{"formula": "PtSi", "case": "(100) film, about 8 Å thick", "xc": "LDA", "workfunction [eV]": 5.18}
{"formula": "CaScZnGa(110) slab", "sg": "F-43m", "case": "9.7 Å film", "xc": "HSE06", "electronic DOS in a window of about ±0.2 eV centered on the Fermi energy [states/eV per atom]": 0.470}
{"formula": "TiWB2", "sg": "Amm2", "case": "neutral Ti vacancy, 28-atom cell", "xc": "mBEEF", "electronic DOS in a window of about ±0.4 eV centered on the Fermi energy [states/eV per atom]": 0.299}
{"formula": "Au2Ag", "sg": "I41/amd", "case": "neutral Au self-interstitial, 24-atom cell, Au-rich", "xc": "N12", "remark": "doubtful: it includes the strain energy of another functional's geometry", "defect formation energy [eV]": 4.10}
{"formula": "PdV2Te6", "sg": "C2/m", "xc": "LDA", "total magnetic moment per atom [Bohr magnetons per atom]": 0.23}
{"formula": "TiSiNbGe3(100) slab", "sg": "C2", "case": "4.3 Å film", "xc": "r²SCAN", "workfunction [eV]": 4.46}
{"formula": "KNaTa2S6", "sg": "Cm", "xc": "HSE06", "calculated energy gap [eV]": 0.73}
{"formula": "Ba2MnWO6", "sg": "I4/mmm", "case": "F substituting for O, 1 in 18", "xc": "HSE06", "remark": "not the ground state", "calculated widest gap in the density of states around EF [eV]": 1.714, "calculated electronic gap between occupied and empty levels [eV]": 0.000, "net magnetic moment of the simulation cell (spin only) [Bohr magnetons]": 14, "largest local magnetic moment (spin contribution) [Bohr magnetons]": 4.322}